Crystal, Symmetry, Case, Method, ΔEf [eV per atom], lab value
ThCr2Si2-type LaCo2P2, -, -, r²SCAN, -1.01, -
UO3, P212121, -, r2SCAN+rVV10, -3.24, "UO3 (γ): formation enthalpy = -292.4 kcal/mol (298 K, solution calorimetry)"
BiCdF6, "P4_2/m, tetragonal", -, r²SCAN, -2.29, -
Dy2CoRuO6, "P2_1/c, monoclinic", -, r²SCAN, -2.57, -
KNi2SbTe2, "P6_3/mmc, hexagonal", -, r²SCAN, -0.47, -
GdAg2Cd4, "I4/mmm, tetragonal", -, r²SCAN, -0.18, -
YRh2GaB, Cmcm, -, r²SCAN, -0.78, -
BaAlF5, "P2_12_12_1, orthorhombic", -, r²SCAN, -4.05, -
LiNi3O6, R3, -, r2SCAN+U, -0.96, -
Cu2ZnWO5, P4/n, -, r²SCAN, -1.44, -
Cs2FeO2F, "C222_1, orthorhombic", -, PBE, -1.73, -
Ac2NiPdO6, "P2_1/c, monoclinic", -, r2SCAN+U, -2.42, -
La4Ni3O8, "I4/mmm, tetragonal", -, r2SCAN+U, -2.72, -
CuNi4O5, "I4/m, tetragonal", -, r²SCAN, -1.04, -
Eu2GeS4, P21, -, r²SCAN, -1.59, -
BaSb2O6, "P-31m, trigonal", -, r2SCAN+rVV10, -2.13, -
Ni, "Fm-3m, cubic", no spin, r2SCAN+rVV10, 0.12, -
YbYSc2O6, "P2_1/m, monoclinic", -, r²SCAN, -3.73, -
RhCuAl, "P4mm, tetragonal", -, r²SCAN, -0.70, -
FeCrVO7, "R3, rhombohedral", -, r2SCAN+U, -1.87, -
Li3FeO4, C2/m, -, r2SCAN+U, -1.76, -
Mg(OH)2·H2O, "C2, monoclinic", -, r2SCAN+D3, -1.56, -
CoTeCl, P3m1, -, r2SCAN+rVV10, -0.48, -
Ba2SrUO6, R-3, -, r²SCAN, -3.34, "Ba2SrUO6 (perovskite type): formation enthalpy = -3257.3 kJ/mol (298.15 K, solution calorimetry)"